Calculated properties

| Crystal | Symmetry | Case | Method | Remark | Result |
|---|---|---|---|---|---|
| hydroxylated (101) surface of α-cristobalite SiO₂, 4.9 OH nm⁻², all single silanols | - | reaction O-SiMe3* + InMe3 → O-InMe2* + SiMe4 (inhibitor's displacement; following O-H* + SiMe3(NMe2) → O-SiMe3* + HNMe2; the grafted Si is bonded to one O of the surface), 1.63 nm² cell | r²SCAN+rVV10 | - | difference in zero-point energy between the transition state and the adsorbed state -0.03 eV; ZPE correction to the apparent activation barrier, measured from the separated reactants -0.01 eV; ZPE contribution to the adsorption energy of the precursor state before reaction 0.01 eV; ZPE correction to the reaction energy, separated reactants → separated products 0.02 eV |
| second transition state in the aqueous cleavage of the Si-Si bond of SiH(OH)-SiH2 in the ring SiH(OH)(SiH2)4 (a cluster model of amorphous silicon) by HF | - | 3 further explicit waters, etchant at 1 mol/L, associative path; at this point: Si-Si breaks | ωB97M-V/SMD//B3LYP-D4 | - | WBI of the Si–Si bond to the leaving group 0.13; IAO charge on the central Si atom 1.23 e; IAO partial charge of the leaving silicon atom -0.33 e |
| the gas-phase addition Ta((CH3)3CN)(N(CH3)2)3 + NH3 → Ta((CH3)3CNH)(N(CH3)2)3(NH2) | - | - | transition-state theory with Eckart tunneling on ωB97M-V//ωB97X-D3(BJ) | not checked against measurements; may be far slower at low pressure | log10(k∞/k_coll) at 100 °C -11.7; log10(k∞/k_coll) at 200 °C -10.3; log10(k∞/k_coll) at 300 °C -9.3; log10(k∞/k_coll) at 400 °C -8.5 |
| B3 aluminum antimonide | - | Zr_{Al} defect | DD-RSH-CAM | this method missed its lab check | highest stable defect charge state 1 e |
| pseudomorphic Pd film on Nb(110) | - | - | rev-vdW-DF2 | the same calculation in r2SCAN+rVV10 missed its lab check on wetting | ΔE per atom for adding monolayer 1 from unstrained bulk metal (< 0 for wetting) -0.94 eV; film growth energy per atom for monolayer 2, referenced to the relaxed bulk metal 0.27 eV; film growth energy per atom for monolayer 3, referenced to the relaxed bulk metal 0.16 eV; formation energy of the first monolayer per unit area, from the bulk metal and the bare substrate -1.96 J/m²; energy released per atom on forming the first monolayer from free gas-phase atoms (positive if exothermic) 4.96 eV; ΔE_bury per atom (first ML beneath one substrate layer) 0.73 eV |
| orthorhombic ruthenium diboride | - | r2SCAN structure, axes a < c < b | r²SCAN | - | Fermi velocity averaged over the Fermi surface 5.34 ×10⁵ m/s |
| IGZO | P2/m | V_{O} defect, with its cations ordered, on the O site with 1 Ga + 3 In neighbours at a mean 2.15 Å, net spin 0 μB at charge +2 and 1 μB at charge +1, in a metastable form at charge +1 | HSE06 + one-dimensional multiphonon theory | one charge is never the lowest (negative U); from an extrapolated curve; near or past the s-wave limit, so it only shows fast capture; such values missed their lab check badly, and real capture can be far faster | σn (direct multiphonon, 300 K, q = +2) 1.8e-13 cm²; σn (direct multiphonon, 150 K, q = +2) 5.1e-14 cm²; σn (direct multiphonon, 450 K, q = +2) 2.9e-13 cm²; electron capture coefficient Cn at room temperature by direct multiphonon capture, initial charge state +2 4.2e-06 cm³/s; thermal activation energy of σn near 300 K, electron capture at q = +2 0.04 eV |
| gas-phase ion-pair formation e⁻ + HCOOMe → CH3OCO⁺ + H⁻ + e⁻ | - | parent molecule: methyl formate | CCSD(T)//ωB97X-D3(BJ) | not checked against measurements | 0 K thermochemical threshold energy 10.86 eV |
| rutile TiO2 with 1 Y for Ti and 1 F for O in 16 formula units | - | lowest arrangement found, stress-free, space group Cm, the ideal rutile cell's axes a ≤ b | GGA-PBEsol | not checked against measurements; the rutile cell can't hold a distortion that may lower it | lattice parameter a 4.624 Å; b-axis length 4.624 Å; cell parameter along the c axis 2.979 Å; V/Z 31.86 Å³; largest departure of a unit-cell angle from 90° 0.1 deg |
| monolayer MgCl₂ on monolayer H-MoTe₂ in antiparallel AbA BaC stacking | - | sites lettered from the bottom, anions in capitals, strained to a common lattice | r²SCAN+rVV10 | not checked against measurements | interlayer spacing d (between the facing atomic planes) 3.461 Å; potential step (top vacuum minus bottom vacuum) 150.5 mV; interlayer shear mode (SM) frequency for rigid layers 16.7 1/cm; interlayer breathing frequency ωLB in the rigid-layer model 34.2 1/cm; interlayer charge transfer (electrons moved from the lower to the upper layer) -3.38 ×10¹² cm⁻² |
| bare monoclinic HfO2(-111) | - | reaction MoO2Cl2 → MoO2Cl* + Cl* (dissociative adsorption), 1.31 nm² cell | HSE06-D3(BJ)//r²SCAN+rVV10 | not checked against measurements | ΔE_ads before reaction (negative if bound) -3.12 eV; product energy referenced to the separated reactants -3.08 eV; energy change from the separated reactants to the product, at the best site located -3.18 eV |
| beta-silicon nitride | - | O_{N}-Mg_{Si} associate, charge 0, spin 1/2, on the N site with 3 Si at a mean 1.74 Å, about C1 symmetry, nucleus: N with 3 Si at 1.74 to 1.77 Å, 2.85 Å from the atom with the most spin | PBEsol on HSE06 geometries | - | a_iso(¹⁴N) 4.47 MHz; axial part b of the ¹⁴N hyperfine interaction (A∥ = a_iso + 2b) 5.64 MHz; CQ(¹⁴N) -1.22 MHz; site spin magnetisation (Voronoi-cell integration) 0.107 electrons |
| the reaction Ti(CH3NCH2)(N(CH3)2)2(Cp)* → Ti(N(CH3)2)2(Cp)* + CH3NCH2* on Al-terminated γ-TiAl(110) | - | - | harmonic transition-state theory on optB88-vdW//rev-vdW-DF2 | the same calculation in rev-vdW-DF2 missed its lab check on barriers; the program warned about an electronic state | log10 of the forward rate constant in s⁻¹ at 200 °C 7.7; log10 of the forward rate constant in s⁻¹ at 300 °C 8.4; log10 of the forward rate constant in s⁻¹ at 400 °C 8.9; log₁₀(k_−1/s⁻¹), reverse step, per site with θ = 1 for each reacting adsorbate, T = 300 °C -1.3 |
| In-Ga-Zn oxide (amorphous, 10:1:1 metal atomic ratio) | - | In atom (with a share of the trapped electrons; neighbours O at 2.12, 2.16, 2.16 and 2.16 Å; nearest metal Ga at 2.81 Å; 5.45 Å from the defect) at interstitial H (charge -1; as a hydroxyl; nearest metals In at 2.6 Å, Ga at 2.7 Å, In at 2.7 Å, In at 2.7 Å and In at 2.8 Å) | r²SCAN ΔSCF | not checked against measurements; a learned potential made the glass; it may ionize in a larger cell; metals trap two of the electrons, and in HSE06 such forms are almost never as stable as charge +1; without the cell's charged background, about 0.2 eV higher per unit of positive charge | indium 3d core-level binding energy minus its mean value in the film without defects -0.25 eV |
| one Ti adatom on free-standing monolayer 1H-MoS₂ with one Mo replaced by Nb | - | where it lands, in a periodic sheet of 81 atoms | r²SCAN+rVV10 | - | highest occupied molecular orbital (HOMO) energy with respect to the vacuum on the atom's side of the sheet -4.21 eV; lowest unoccupied eigenvalue aligned to the electrostatic vacuum potential on the atom's side -3.78 eV |
| AlN(0001), with NH2 on three in four of the top Al atoms and NH3 on the rest | - | reaction Mo(PhEt)2 → Mo(PhEt)* + PhEt (Mo(PhEt)2 = bis(ethylbenzene)molybdenum), 1.00 nm² cell, gas at 10 Pa | transition-state theory on HSE06-D3(BJ)//r²SCAN+rVV10 | r2SCAN+rVV10 missed its lab check on sticking probabilities; a lower path may exist; a structure isn't fully relaxed; from a constrained structure, not a true saddle; its electronic state is in doubt; the polar slab has an unscreened field; with estimated vibrations | common logarithm of the net per-site reaction rate in s⁻¹ at 150 °C, competition from other reactions ignored -10.6; common logarithm of the net per-site reaction rate in s⁻¹ at 250 °C, competition from other reactions ignored -9.1; common logarithm of the net per-site reaction rate in s⁻¹ at 350 °C, competition from other reactions ignored -8.1; common logarithm of the net per-site reaction rate in s⁻¹ at 450 °C, competition from other reactions ignored -7.3 |
| the reaction MoCl* + H* → Mo* + HCl* on Mo(110) | - | - | rev-vdW-DF2 | this method puts whole depositions too far uphill | energy of reaction with all species adsorbed separately 2.19 eV |
| gas-phase reaction HfCpCl3 + Si(NH2)4 → Hf(NHSi(NH2)3)Cl3 + CpH | - | second reactant: a molecular model of an amino group; surface modeled: silicon nitride | PBE0-D3(BJ)//ωB97X-D3(BJ) | not checked against measurements; the pair has a much lower bound form, so the molecule may stay on the site instead; the new group bends back onto the metal, which a surface may not allow | heat of reaction ΔH at 298 K 14.9 kJ/mol |
| N on O's site in amorphous In-Ga oxide (In:Ga = 1:1) | - | at an O site originally bonded to Ga at 2.02 Å, In at 2.09 Å, In at 2.17 Å, In at 2.33 Å | DD-PBE0 | a learned potential made the glass; not checked against measurements, and a related check on crystals missed; one site in one model | ΔE_rxn of O vacancy filling (½N₂ reference, charge 0 → -1, EF = EC, negative when favored) -0.58 eV; ΔE_rxn of O vacancy filling (½N₂ reference, charge +2 → -1, EF = EC, negative when favored) -2.84 eV |
| polar orthorhombic (Pca21) Hf0.5Zr0.5O2 with Y on 12.5% of the cation sites and compensating vacancies on 3.12% of the O sites | - | (001) film at -2% biaxial strain, one quasi-random Hf14Zr14Y4O62 cell, single domain, axis 1 the long one and 3 along the polarization as counted from fluorite | r²SCAN+rVV10 | not checked against measurements | second-order elastic constant C44 75 GPa; second-order elastic constant C55 73 GPa; second-order elastic constant C66 109 GPa |
| atomic H adsorbed on Ir(111) precovered with 7.8 CH3 per nm² | - | 1.03 nm² cell | r²SCAN+rVV10//rev-vdW-DF2 | the same calculation in rev-vdW-DF2 missed its lab check on clean surfaces | formation energy relative to H₂(g) -0.40 eV; weakening of adsorption relative to the clean surface (positive if weaker) 0.22 eV |
| the gas-phase dissociation SrI2⁻ → SrI + I⁻ | - | - | ωB97M-V//ωB97X-D3(BJ) | not checked against measurements | ΔE of dissociation at 0 K 1.93 eV |
| CH4 adsorbed on Al/Rh-terminated RhAl(110) | - | - | rev-vdW-DF2 | - | C–H bond length in the adsorbate 1.10 Å |
| Cl₂ adsorbed on H-terminated 4H-SiC(0001), with one H on each top Si atom | - | coverage 1.02 per nm², intact | HSE06-D3//r²SCAN+rVV10 | not checked against measurements | adsorption energy E_ads (negative = exothermic) -0.21 eV |
| InAs (F-43m) with Se on 3.7% of the As sites (6.6×10²⁰ cm⁻³) | - | periodic array of neutral dopants, at the undoped r2SCAN+rVV10 lattice, no spin-orbit coupling | LAK on r²SCAN geometries | not checked against measurements; the sampled k-points may miss some valleys | EF − EC (undoped host with the same number of electrons in jellium) 1.213 eV |
| amorphous Ga2O3 | - | O atom (bonded to 3 Ga; 3.02 Å from the defect) at interstitial H (charge +1; as a hydroxyl; nearest metals Ga at 2.5 Å, Ga at 2.7 Å, Ga at 2.8 Å, Ga at 2.8 Å and Ga at 2.8 Å) | r²SCAN | such values missed their lab check; a learned potential made the glass | ¹⁷O C_Q 5.68 MHz; quadrupole asymmetry parameter η 0.43 |
| In-Ga-Zn oxide (amorphous, 3:1:1 metal atomic ratio) | - | O atom (bonded to 2 Ga and 1 Zn; 3.98 Å from the defect) at interstitial H (charge +1; as a hydroxyl; nearest metals In at 2.4 Å, In at 2.5 Å, In at 2.6 Å, Ga at 3.1 Å and In at 3.1 Å) | HSE06 on r²SCAN geometries | such values missed their lab check; a learned potential made the glass | ¹⁷O C_Q 4.96 MHz |
| O interstitial in amorphous In-Ga-Zn-O (In:Ga:Zn = 1:2:1) | - | at a site where it rests at charge 0 as a peroxide ion, with O bonded to Zn at 2.00 Å, Zn at 2.03 Å, Zn at 2.14 Å, and O bonded to Ga at 2.03 Å | HISS | a learned potential made the glass; not checked against measurements, and a related check on crystals missed; one site in one model | charge-state transition level (0/−2) under the CBM 1.49 eV; charge-state transition level (0/−2) referenced to the VBM 2.28 eV |
| hexagonal niobium diboride | - | - | r²SCAN + Boltzmann transport | this method missed its lab check | electron-phonon resistivity at 295 K along [100] 9.79 micro-ohm cm; electron-phonon resistivity at 295 K along [001] 9.71 micro-ohm cm; phonon-limited electrical resistivity at 295 K, averaged over directions 9.77 micro-ohm cm |
| In-Zn-O in the amorphous phase (In:Zn at. ratio 1:1) | - | In atom (bonded to 5 O; 3.59 Å from the defect) at an O vacancy (charge +2; the missing O was bonded to 4 In; nearest metals In at 1.8 Å, In at 2.3 Å, In at 2.7 Å, In at 2.7 Å and In at 3.4 Å) | r²SCAN | not checked against measurements; a learned potential made the glass; the structure isn't a minimum in HSE06; includes a lasting rearrangement of the glass; without the cell's charged background, about 0.2 eV higher per unit of positive charge; with the core hole its sign may differ | initial-state In 1s core-level binding energy shift relative to the In average in the defect-free film 0.01 eV; In 1s binding energy shift in the initial-state approximation, relative to the same atom without the defect 0.20 eV |
| Mo(N(CH3)2) adsorbed on Mo/N-terminated β-Mo2N(001) | - | - | RPBE//rev-vdW-DF2 | the same calculation in rev-vdW-DF2 missed its lab check | ΔEf [Mo(s), CH₄(g), NH₃(g), H₂(g) reference] 3.60 eV |
| silicon-I | - | Oᵢ-S_{Si} associate, charge +1, C1 symmetry, atom: the defect's O, with 2 Si as neighbours | r²SCAN | - | bond angle θ(Si-O-Si) 151 deg |